Relaxed structures from a DFT study of Sn on C's site at the Lomer edge dislocation in C (Fd-3m)

They can include metastable forms and reference structures, such as a clean host or a free molecule. Learned potentials proposed many of the starting structures, and made any amorphous part.

The defect in the dipole's cell (C559Sn), relaxed in r2SCAN:
560
Lattice="12.608 -12.6352 -1.2587 12.6073 12.6352 1.2585 0 0 10.0687" pbc="T T T"
C 12.621 -11.265 0.002
C 13.987 -10.377 0
C 11.485 -10.322 0.006
C 12.91 -7.663 0
C 15.445 -7.69 0
C 7.975 -7.569 0
C 10.437 -7.63 0
C 11.686 -6.757 0
C 14.188 -6.769 -0.001
C 16.748 -6.788 0.001
C 6.722 -6.736 0
C 9.222 -6.741 0
C 5.483 -4.232 0
C 7.961 -4.232 0
C 10.393 -4.133 0
C 12.855 -4.07 0
C 15.399 -4.032 0.001
C 18.009 -4.015 0.034
C 20.65 -4.015 0.034
C 6.722 -3.435 0
C 4.313 -3.305 0
C 9.13 -3.305 0
C 11.547 -3.189 0
C 14.043 -3.144 0
C 16.619 -3.077 0.004
C 22.04 -3.077 0.005
C 5.924 -0.85 0
C 7.519 -0.85 0
C 1.001 -0.467 0
C 3.504 -0.545 0
C 9.939 -0.545 0
C 12.443 -0.467 0
C 14.955 -0.407 0.005
C 23.703 -0.407 0.005
C 17.463 -0.233 0.019
C 21.195 -0.233 0.019
C 19.33 -3.177 0.18
C 12.479 -12.155 1.259
C 14.07 -9.483 1.258
C 11.569 -9.434 1.26
C 12.871 -8.558 1.259
C 15.412 -8.602 1.258
C 10.402 -8.499 1.259
C 6.722 -5.901 1.258
C 9.221 -5.894 1.258
C 11.683 -5.875 1.258
C 14.185 -5.862 1.259
C 16.741 -5.869 1.268
C 19.329 -5.865 1.265
C 5.47 -5.067 1.258
C 7.974 -5.067 1.258
C 10.431 -5.003 1.258
C 12.901 -4.966 1.259
C 15.436 -4.948 1.26
C 18.008 -4.937 1.274
C 6.722 -2.627 1.258
C 4.38 -2.439 1.258
C 9.063 -2.439 1.258
C 11.456 -2.296 1.259
C 13.957 -2.249 1.26
C 16.545 -2.178 1.263
C 22.114 -2.178 1.263
C 19.33 -2.143 1.306
C 5.638 -1.676 1.258
C 7.806 -1.676 1.258
C 3.321 -1.433 1.258
C 10.122 -1.433 1.258
C 12.588 -1.356 1.259
C 15.107 -1.3 1.261
C 23.551 -1.3 1.261
C 17.694 -1.167 1.26
C 20.964 -1.168 1.26
C 5.172 1.189 1.258
C 8.272 1.188 1.258
C 2.541 1.312 1.258
C 10.902 1.312 1.258
C 13.43 1.37 1.26
C 15.89 1.459 1.268
C 22.768 1.459 1.268
C 18.239 1.678 1.259
C 20.419 1.678 1.259
C 6.721 2.072 1.258
C 3.978 2.184 1.258
C 9.465 2.184 1.258
C 12.064 2.258 1.259
C 14.567 2.313 1.264
C 16.975 2.444 1.26
C 21.684 2.444 1.26
C 19.329 2.624 1.258
C 5.426 4.9 1.259
C 8.017 4.9 1.259
C 10.606 4.946 1.258
C 13.141 4.972 1.258
C 15.615 5.006 1.259
C 18.076 5.067 1.259
C 6.721 5.838 1.26
C 9.303 5.848 1.26
C 11.862 5.866 1.258
C 14.365 5.878 1.258
C 16.829 5.894 1.258
C 15.658 8.502 1.258
C 10.652 8.604 1.26
C 13.196 8.565 1.259
C 14.503 9.446 1.258
C 12.008 9.491 1.259
C 12.617 -11.268 2.516
C 13.986 -10.378 2.516
C 11.48 -10.328 2.516
C 12.91 -7.663 2.517
C 15.443 -7.693 2.519
C 7.975 -7.568 2.517
C 10.436 -7.63 2.517
C 11.685 -6.757 2.517
C 14.187 -6.77 2.517
C 16.743 -6.792 2.52
C 6.722 -6.735 2.517
C 9.222 -6.741 2.517
C 5.482 -4.232 2.517
C 7.961 -4.232 2.517
C 10.394 -4.133 2.517
C 12.858 -4.07 2.517
C 15.4 -4.034 2.518
C 18.002 -3.981 2.525
C 20.657 -3.982 2.525
C 6.722 -3.434 2.517
C 4.312 -3.305 2.517
C 9.131 -3.305 2.517
C 11.55 -3.19 2.517
C 14.051 -3.146 2.517
C 16.631 -3.088 2.519
C 22.028 -3.088 2.52
C 5.923 -0.85 2.517
C 7.52 -0.85 2.517
C 0.993 -0.469 2.517
C 3.501 -0.545 2.517
C 9.942 -0.545 2.517
C 12.45 -0.469 2.517
C 14.978 -0.416 2.519
C 23.681 -0.416 2.519
C 17.581 -0.305 2.519
C 21.078 -0.305 2.519
C 5.003 0.311 2.517
C 8.44 0.311 2.517
C 2.4 0.427 2.517
C 11.044 0.427 2.517
C 13.572 0.48 2.518
C 16.077 0.561 2.521
C 22.581 0.561 2.521
C 18.523 0.843 2.514
C 20.135 0.844 2.514
C 6.721 2.996 2.517
C 4.043 3.088 2.517
C 9.4 3.088 2.517
C 11.981 3.153 2.517
C 14.482 3.201 2.519
C 16.914 3.308 2.518
C 21.745 3.308 2.518
C 19.329 3.432 2.517
C 5.408 3.967 2.517
C 8.034 3.967 2.517
C 10.638 4.033 2.517
C 13.18 4.077 2.518
C 15.649 4.136 2.518
C 18.088 4.231 2.517
C 20.57 4.231 2.517
C 16.83 6.741 2.517
C 9.31 6.766 2.527
C 11.866 6.773 2.517
C 14.368 6.761 2.517
C 15.619 7.633 2.517
C 8.043 7.698 2.533
C 10.615 7.688 2.519
C 13.15 7.669 2.517
C 14.594 10.339 2.517
C 12.094 10.386 2.518
C 13.462 11.279 2.518
C 19.33 -2.998 2.553
C 12.479 -12.155 3.774
C 14.069 -9.484 3.774
C 11.569 -9.434 3.773
C 12.871 -8.559 3.774
C 15.41 -8.605 3.775
C 10.402 -8.499 3.774
C 6.722 -5.901 3.775
C 9.221 -5.894 3.775
C 11.683 -5.875 3.775
C 14.185 -5.863 3.775
C 16.744 -5.861 3.775
C 19.329 -5.853 3.775
C 5.47 -5.067 3.775
C 7.974 -5.067 3.775
C 10.432 -5.003 3.775
C 12.902 -4.966 3.775
C 15.436 -4.947 3.775
C 18.023 -4.912 3.775
C 6.722 -2.626 3.775
C 4.379 -2.439 3.775
C 9.064 -2.439 3.775
C 11.459 -2.297 3.775
C 13.965 -2.251 3.775
C 16.566 -2.183 3.775
C 22.093 -2.183 3.775
C 19.33 -2.08 3.775
C 5.637 -1.676 3.775
C 7.806 -1.676 3.775
C 3.32 -1.433 3.775
C 10.124 -1.433 3.775
C 12.593 -1.357 3.775
C 15.122 -1.303 3.775
C 23.537 -1.303 3.775
C 17.752 -1.185 3.775
C 20.907 -1.185 3.775
C 5.171 1.188 3.775
C 8.272 1.188 3.775
C 2.54 1.312 3.775
C 10.903 1.312 3.775
C 13.434 1.368 3.775
C 15.906 1.444 3.775
C 22.753 1.444 3.775
C 18.241 1.672 3.775
C 20.418 1.672 3.775
C 6.721 2.071 3.775
C 3.977 2.183 3.775
C 9.466 2.183 3.775
C 12.065 2.257 3.775
C 14.571 2.308 3.775
C 16.979 2.439 3.775
C 21.68 2.44 3.775
C 19.329 2.621 3.775
C 5.424 4.898 3.777
C 8.018 4.898 3.777
C 10.608 4.943 3.777
C 13.141 4.972 3.775
C 15.615 5.006 3.775
C 18.076 5.067 3.775
C 6.721 5.838 3.778
C 9.308 5.843 3.779
C 11.864 5.865 3.776
C 14.366 5.878 3.775
C 16.829 5.894 3.775
C 15.657 8.503 3.775
C 10.651 8.601 3.777
C 13.193 8.566 3.776
C 14.5 9.445 3.775
C 12 9.489 3.776
C 12.621 -11.266 5.032
C 13.987 -10.378 5.033
C 11.484 -10.323 5.027
C 12.909 -7.664 5.033
C 15.442 -7.693 5.031
C 7.975 -7.569 5.033
C 10.436 -7.63 5.033
C 11.685 -6.757 5.033
C 14.187 -6.771 5.033
C 16.743 -6.793 5.03
C 6.722 -6.736 5.033
C 9.222 -6.741 5.033
C 5.482 -4.232 5.034
C 7.961 -4.232 5.034
C 10.394 -4.133 5.033
C 12.857 -4.07 5.033
C 15.4 -4.034 5.032
C 18.003 -3.981 5.025
C 20.657 -3.982 5.025
C 6.722 -3.435 5.034
C 4.312 -3.305 5.034
C 9.131 -3.305 5.034
C 11.55 -3.19 5.033
C 14.051 -3.146 5.033
C 16.631 -3.088 5.031
C 22.028 -3.088 5.031
C 19.33 -2.998 4.997
C 5.923 -0.85 5.034
C 7.52 -0.85 5.034
C 0.993 -0.469 5.033
C 3.501 -0.545 5.034
C 9.942 -0.545 5.033
C 12.45 -0.469 5.033
C 14.978 -0.416 5.031
C 23.681 -0.416 5.031
C 17.581 -0.305 5.031
C 21.078 -0.305 5.031
C 5.003 0.311 5.034
C 8.441 0.311 5.034
C 2.4 0.427 5.033
C 11.044 0.427 5.033
C 13.572 0.48 5.032
C 16.077 0.561 5.029
C 22.581 0.561 5.029
C 18.523 0.843 5.036
C 20.135 0.843 5.036
C 6.721 2.994 5.034
C 4.042 3.087 5.034
C 9.401 3.087 5.034
C 11.982 3.151 5.033
C 14.482 3.201 5.031
C 16.914 3.308 5.032
C 21.744 3.308 5.032
C 19.329 3.432 5.033
C 5.408 3.966 5.034
C 8.035 3.965 5.034
C 10.641 4.03 5.034
C 13.18 4.076 5.032
C 15.649 4.136 5.033
C 18.088 4.231 5.033
C 20.57 4.231 5.033
C 16.83 6.741 5.034
C 9.307 6.774 5.034
C 11.866 6.772 5.034
C 14.368 6.761 5.034
C 15.619 7.632 5.034
C 8.028 7.723 5.034
C 10.615 7.688 5.034
C 13.149 7.669 5.034
C 14.591 10.339 5.034
C 12.085 10.385 5.034
C 13.457 11.278 5.034
C 19.33 -2.143 6.244
C 12.486 -12.154 6.29
C 14.07 -9.483 6.292
C 11.569 -9.434 6.291
C 12.871 -8.559 6.292
C 15.412 -8.603 6.292
C 10.403 -8.498 6.292
C 6.722 -5.901 6.292
C 9.221 -5.895 6.292
C 11.683 -5.875 6.292
C 14.184 -5.862 6.292
C 16.741 -5.869 6.282
C 19.329 -5.865 6.285
C 5.47 -5.068 6.292
C 7.974 -5.068 6.292
C 10.432 -5.003 6.292
C 12.901 -4.967 6.292
C 15.436 -4.948 6.29
C 18.008 -4.937 6.276
C 6.722 -2.627 6.292
C 4.38 -2.439 6.292
C 9.063 -2.439 6.292
C 11.456 -2.296 6.292
C 13.957 -2.249 6.29
C 16.545 -2.178 6.287
C 22.114 -2.178 6.287
C 5.638 -1.677 6.292
C 7.806 -1.677 6.292
C 3.321 -1.433 6.292
C 10.122 -1.433 6.292
C 12.588 -1.357 6.291
C 15.107 -1.3 6.289
C 23.551 -1.3 6.289
C 17.694 -1.167 6.29
C 20.964 -1.167 6.29
C 5.171 1.188 6.292
C 8.272 1.188 6.292
C 2.541 1.312 6.292
C 10.902 1.312 6.292
C 13.43 1.37 6.29
C 15.89 1.459 6.282
C 22.768 1.459 6.282
C 18.239 1.677 6.291
C 20.419 1.677 6.291
C 6.721 2.071 6.292
C 3.977 2.183 6.292
C 9.466 2.183 6.292
C 12.064 2.257 6.292
C 14.567 2.313 6.286
C 16.975 2.444 6.29
C 21.684 2.444 6.29
C 19.329 2.624 6.292
C 5.424 4.898 6.29
C 8.019 4.898 6.29
C 10.609 4.942 6.29
C 13.142 4.971 6.292
C 15.615 5.005 6.292
C 18.076 5.066 6.292
C 6.721 5.838 6.29
C 9.308 5.843 6.289
C 11.864 5.864 6.292
C 14.366 5.878 6.292
C 16.829 5.894 6.292
C 15.657 8.502 6.292
C 10.651 8.601 6.291
C 13.193 8.565 6.292
C 14.5 9.445 6.292
C 12 9.489 6.292
C 19.329 -3.177 7.371
C 16.748 -6.788 7.549
C 12.855 -4.07 7.55
C 15.399 -4.032 7.549
C 18.009 -4.015 7.516
C 20.65 -4.015 7.517
C 14.043 -3.144 7.55
C 16.619 -3.077 7.546
C 22.04 -3.077 7.546
C 1.001 -0.467 7.55
C 12.443 -0.467 7.55
C 14.955 -0.407 7.545
C 23.703 -0.407 7.545
C 17.463 -0.233 7.531
C 21.195 -0.233 7.531
C 13.566 0.481 7.549
C 16.05 0.585 7.528
C 22.608 0.585 7.528
C 14.482 3.201 7.549
C 16.912 3.309 7.55
C 21.746 3.309 7.55
C 9.31 6.766 7.541
C 8.043 7.698 7.535
C 10.615 7.687 7.548
C 12.094 10.386 7.549
C 13.462 11.279 7.55
C 12.622 -11.266 7.551
C 13.987 -10.378 7.551
C 11.484 -10.324 7.551
C 12.91 -7.663 7.551
C 15.445 -7.69 7.551
C 7.975 -7.569 7.551
C 10.437 -7.629 7.551
C 11.686 -6.757 7.551
C 14.188 -6.769 7.551
C 6.722 -6.736 7.551
C 9.223 -6.741 7.551
C 5.482 -4.233 7.551
C 7.961 -4.233 7.551
C 10.393 -4.133 7.55
C 6.722 -3.435 7.551
C 4.313 -3.305 7.551
C 9.13 -3.305 7.551
C 11.547 -3.189 7.55
C 5.924 -0.85 7.551
C 7.519 -0.85 7.551
C 3.504 -0.545 7.551
C 9.939 -0.545 7.551
C 5.003 0.311 7.551
C 8.44 0.311 7.551
C 2.402 0.427 7.551
C 11.041 0.427 7.55
C 18.495 0.852 7.55
C 20.164 0.852 7.55
C 6.721 2.996 7.551
C 4.043 3.088 7.551
C 9.4 3.088 7.551
C 11.981 3.152 7.551
C 19.329 3.433 7.55
C 5.408 3.967 7.55
C 8.034 3.967 7.55
C 10.639 4.033 7.55
C 13.18 4.076 7.55
C 15.648 4.137 7.55
C 18.087 4.232 7.55
C 20.571 4.232 7.55
C 16.83 6.741 7.551
C 11.867 6.773 7.55
C 14.368 6.76 7.55
C 15.619 7.632 7.551
C 13.15 7.669 7.55
C 14.594 10.339 7.55
C 12.486 -12.154 8.812
C 14.07 -9.483 8.81
C 11.569 -9.434 8.811
C 12.871 -8.558 8.81
C 15.413 -8.602 8.81
C 10.403 -8.498 8.81
C 6.722 -5.901 8.81
C 9.221 -5.894 8.81
C 11.683 -5.874 8.81
C 14.187 -5.861 8.809
C 16.749 -5.857 8.809
C 19.329 -5.86 8.809
C 5.47 -5.068 8.81
C 7.974 -5.068 8.81
C 10.432 -5.003 8.81
C 12.902 -4.966 8.809
C 15.439 -4.944 8.809
C 18.032 -4.921 8.809
C 6.722 -2.627 8.81
C 4.381 -2.439 8.81
C 9.062 -2.439 8.809
C 11.45 -2.296 8.809
C 13.933 -2.246 8.809
C 16.472 -2.153 8.809
C 22.187 -2.153 8.809
Sn 19.329 -1.799 8.81
C 5.638 -1.677 8.81
C 7.805 -1.677 8.809
C 3.324 -1.434 8.81
C 10.119 -1.433 8.809
C 12.579 -1.357 8.809
C 15.074 -1.303 8.809
C 23.585 -1.303 8.809
C 17.473 -1.032 8.809
C 21.186 -1.032 8.809
C 5.172 1.188 8.809
C 8.271 1.188 8.81
C 2.542 1.312 8.81
C 10.901 1.312 8.81
C 13.43 1.37 8.81
C 15.891 1.459 8.809
C 22.767 1.459 8.809
C 18.238 1.68 8.809
C 20.421 1.681 8.809
C 6.721 2.072 8.809
C 3.978 2.184 8.809
C 9.465 2.184 8.809
C 12.064 2.258 8.81
C 14.567 2.311 8.81
C 16.973 2.446 8.809
C 21.685 2.446 8.809
C 19.329 2.625 8.809
C 5.426 4.9 8.809
C 8.017 4.9 8.809
C 10.606 4.945 8.809
C 13.141 4.972 8.81
C 15.614 5.006 8.809
C 18.076 5.067 8.809
C 6.721 5.838 8.807
C 9.303 5.847 8.808
C 11.863 5.866 8.809
C 14.365 5.878 8.809
C 16.828 5.894 8.809
C 15.658 8.502 8.809
C 10.652 8.604 8.808
C 13.196 8.565 8.808
C 14.503 9.446 8.809
C 12.008 9.491 8.809
C 5.003 0.311 10.068
C 8.44 0.311 10.068
C 2.402 0.427 10.069
C 11.041 0.427 10.069
C 13.566 0.481 10.07
C 16.05 0.585 10.091
C 22.608 0.585 10.091
C 18.495 0.852 10.069
C 20.164 0.852 10.069
C 6.721 2.996 10.068
C 4.043 3.088 10.068
C 9.4 3.088 10.068
C 11.981 3.153 10.068
C 14.482 3.201 10.07
C 16.912 3.309 10.069
C 21.746 3.309 10.069
C 19.329 3.433 10.068
C 5.409 3.968 10.068
C 8.034 3.968 10.068
C 10.638 4.033 10.068
C 13.18 4.077 10.069
C 15.648 4.137 10.069
C 18.087 4.232 10.069
C 20.571 4.232 10.068
C 16.83 6.741 10.068
C 9.302 6.778 10.068
C 11.864 6.774 10.068
C 14.368 6.761 10.068
C 15.619 7.633 10.068
C 8.019 7.714 10.068
C 10.612 7.691 10.068
C 13.149 7.669 10.068
C 14.601 10.339 10.068
C 12.118 10.389 10.068
C 13.472 11.278 10.068
